First-principles data

| formula | symmetry | case | theory | remark | result |
|---|---|---|---|---|---|
| YPt2Ge | P6_3/mmc | - | r2SCAN+SOC | - | electronic density of states near the Fermi level (within about 0.2 eV) 0.398 states/eV per atom |
| YRhPdIn | F-43m | - | BLYP | - | electronic density of states near the Fermi level (within about 0.2 eV) 0.683 states/eV per atom; ⟨v_F⟩ 4.836 10⁵ m/s |
| PdZn5 | - | (010) film, about 12 Å thick, with In for the outermost Zn | DFT (PBEsol) | - | electronic density of states near the Fermi level (within about 0.2 eV) 0.285 states/eV per atom |
| InSn | P-6m2 | (11-20) surface plane, 19.4 Å film | DFT (PBEsol) | doubtful | electronic density of states near the Fermi level (within about 0.2 eV) 0.595 states/eV per atom |
| ZrCu3 | P63/mmc | (10-10) surface, 9.7 Å film | r2SCAN+SOC | - | electronic density of states near the Fermi level (within about 0.2 eV) 0.520 states/eV per atom |
| GeSbTe3 | P21/m | sheet, 2 layers | rVV10 | doubtful | electronic density of states near the Fermi level (within about 0.2 eV) 0.654 states/eV per atom |
| ScPdP | P-62m | - | HISS | - | electronic density of states near the Fermi level (within about 0.2 eV) 0.104 states/eV per atom |
| Ti3RhPt2 | P4/mmm | - | mBEEF | - | electronic density of states near the Fermi level (within about 0.2 eV) 1.057 states/eV per atom |
| Fe5PtPdNi3 | P4mm | - | hybrid DFT (HSE06) | - | electronic density of states near the Fermi level (within about 0.2 eV) 0.380 states/eV per atom; near-E_F spin polarization -41.16 %; largest local spin magnetic moment μ_spin 3.360 μB |
| Mg5Ni | P4/mmm | (110) surface plane, 8.8 Å film | hybrid DFT (HSE06) | - | electronic density of states near the Fermi level (within about 0.2 eV) 0.431 states/eV per atom |
| Zr3PtN | Cmcm | (110) surface, 12.8 Å film | HISS | - | electronic density of states near the Fermi level (within about 0.2 eV) 0.473 states/eV per atom |
| SrAu3 | R-3m | (11-20) surface, 9.3 Å film | AM05 | - | electronic density of states near the Fermi level (within about 0.2 eV) 0.292 states/eV per atom |
| MnFeS2 | P-4m2 | - | TM | doubtful: the average over energy may be far from the value at the Fermi level itself, and can even change the other way | electronic density of states near the Fermi level (within about 0.2 eV) 0.298 states/eV per atom |
| PdAu | Pmma | (100) surface plane, 4.7 Å film | DFT (PBEsol) | - | electronic density of states near the Fermi level (within about 0.2 eV) 0.956 states/eV per atom |
| Mn4CuS8 | F-43m | (001) surface plane, 13.8 Å film | WC | not the ground state | electronic density of states near the Fermi level (within about 0.2 eV) 0.378 states/eV per atom; near-E_F spin polarization -18.68 %; largest local spin magnetic moment μ_spin 3.450 μB |
| ZnAl3 | P4/mmm | - | HISS | - | electronic density of states near the Fermi level (within about 0.2 eV) 0.311 states/eV per atom |
| Sc2SnN | P6_3/mmc | - | MS-B86bl | - | electronic density of states near the Fermi level (within about 0.2 eV) 0.306 states/eV per atom |
| Co5Se8 | F-43m | (001) surface plane, 9.7 Å film | r2SCAN-L | - | electronic density of states near the Fermi level (within about 0.2 eV) 0.615 states/eV per atom |
| Sr2Ca2Mg | I4/mmm | - | optB88-vdW | - | electronic density of states near the Fermi level (within about 0.2 eV) 1.078 states/eV per atom |
| Sc4AgIn2Ga | R-3m | (10-10) surface plane, 7.0 Å film | hybrid DFT (HSE06) | - | electronic density of states near the Fermi level (within about 0.2 eV) 0.464 states/eV per atom |
| Nb6CN2 | P-31m | (10-10) surface plane, 4.6 Å film | rev-vdW-DF2 | - | electronic density of states near the Fermi level (within about 0.2 eV) 0.710 states/eV per atom |
| K2NaCdF6 | I4/m | (100) surface plane, 6.0 Å film | DFT (PBEsol) | doubtful: the average over energy may be far from the value at the Fermi level itself, and can even change the other way | electronic density of states near the Fermi level (within about 0.2 eV) 1.233 states/eV per atom |
| Sc3SiSe | P21/m | - | DFT (PBEsol) | - | electronic density of states near the Fermi level (within about 0.2 eV) 1.007 states/eV per atom; VRH shear modulus G 40.96 GPa; Hill Young's modulus E_H 104.3 GPa; ν_VRH 0.274; polycrystalline longitudinal sound velocity 5.881 km/s; isotropic aggregate V_S 3.284 km/s |
| ordered Ta3W0.5Mo0.5 | I4/mmm | (100) surface plane, 11.4 Å film | r2SCAN+SOC | doubtful | electronic density of states near the Fermi level (within about 0.2 eV) 0.929 states/eV per atom |